Simulation summary

Compound  Symmetry  Case  Method  Volume [Å³/atom]
K6ZnTe4  P63mc  +1% biaxial strain in the (0001) plane  PET-MAD-S 1.6 (machine-learned potential)  39.0
InScAl2O6  I-42m  -  PBEsol  9.6